Calculated properties

Formula & Space group & Case & Theory & Remark & Result & experiment \\
\hline
Y$_{4}$N$_{3}$ (yttrium nitride) & Pm$\bar{3}$m & $\mathrm{O_{N}}$, substituted fraction x = 1/24 & DFT (r2SCAN) & doubtful & density of states within about 0.4 eV of the Fermi level 0.347 states/eV per atom & - \\
spinel MgGa2O4 & Fd-3m & - & DFT (r2SCAN) & - & shear modulus (Hill average) 86.70 GPa; Young's modulus (Hill average) 225.2 GPa; elastic constant C11 258.1 GPa; elastic constant C12 150.9 GPa; elastic constant C44 119.7 GPa; Poisson's ratio (Hill average) 0.299 & C11 = 280.18 GPa (spinel, single crystal, 295 K, resonant ultrasound spectroscopy), C12 = 148 GPa (spinel, single crystal, 295 K, resonant ultrasound spectroscopy), C44 = 130 GPa (spinel, single crystal, 295 K, resonant ultrasound spectroscopy) \\
Sb$_{2}$SnTe$_{5}$ & P1 & - & rev-vdW-DF2 & - & energy of formation 0.0 eV per atom & - \\
Mg4Sc5Al & P4/mmm & neutral Sc-on-Al antisite, 40-atom cell, from the pure elements & DFT (r2SCAN) & - & defect formation energy 1.4 eV & - \\
TiCo$_{4}$Ge$_{6}$ (titanium cobalt germanide) & - & (100)-oriented slab, slab thickness of about 9 Å, surface indexed in the ordered cell & DFT (r2SCAN) & doubtful & work function 4.5 eV & - \\
Cu$_{4}$Cd$_{2}$SiGeSe$_{4}$Te$_{4}$ & P1 & - & DFT (r2SCAN) & - & volume 25 Å³ per atom & - \\
W$_{3}$MoS$_{4}$Se$_{2}$Te$_{2}$ & P3m1 & neutral $\mathrm{Va_{Mo}}$, 48-atom host supercell, chemical potentials taken from the elemental phases & MACE-MPA-0+D3(BJ) (machine-learned potential) & - & defect formation energy 4.9 eV & - \\
Rb$_{3}$Li$_{2}$I$_{5}$ (rubidium lithium iodide) & Immm & - & hybrid DFT (HSE06) & - & lattice constant a 4.588 Å; lattice constant b 6.264 Å; lattice constant c 27.30 Å & - \\
Co-Pt compound CoPt$_{3}$ & R$\bar{3}$m & (11$\bar{2}$0) surface, film 13.6 angstroms in thickness & DFT (r2SCAN) & - & work function 4.9 eV & - \\
Cu-Al compound Cu$_{2}$Al$_{3}$ & P$\bar{3}$m1 & $\mathrm{Ni_{Al}}$ (11-fold site), substituted fraction x = 1/18 & SCAN & doubtful: it includes the strain energy of another functional's geometry & substitution energy -0.8 eV & - \\
SrNiAs$_{2}$ (strontium nickel arsenide) & Cmcm & (100) surface, film 8.7 angstroms in thickness & hybrid DFT (HSE06) & - & density of states within about 0.2 eV of the Fermi level 0.326 states/eV per atom & - \\
Sc-Rh-Co-Zn compound Sc$_{4}$RhCo$_{2}$Zn & R$\bar{3}$m & - & DFT (LDA) & - & density of states within about 0.4 eV of the Fermi level 0.637 states/eV per atom; largest spin moment on one atom 0.000 μB & - \\